DFT results

According to HISS, missing O atom with N added, near the boundary of amorphous Al₂O₃ on amorphous In₃GaZn₂O₈ (0.4 angstroms inside the Al₂O₃ (amorphous) from interface 1) (remark: one site in one model; a metastable level in HSE06; the same calculation in HSE06 missed its lab check) has a transition level above valence band of amorphous In3GaZn2O8 (+1/0) of 1.93 eV and a transition level above valence band of amorphous In3GaZn2O8 (0/-1) of 2.09 eV.

At the HSE06 level, H_i point defect near the interface of a-HfO₂ on a-In₃GaZn₂O₈ (within amorphous HfO₂, 0.2 Å off interface 1, attached to 1 O in charge state q = +1, to 1 In and 1 Zn in charge state q = -1) (remark: one site in one model; one charge is only metastable; this method missed its lab check) shows a transition level above valence band of amorphous In3GaZn2O8 (+1/-1) of 2.91 eV, a transition level below conduction band of amorphous In3GaZn2O8 (+1/-1) of -0.64 eV, a transition level above valence band of amorphous HfO2 (+1/-1) of 3.32 eV and a transition level below conduction band of amorphous HfO2 (+1/-1) of 2.23 eV.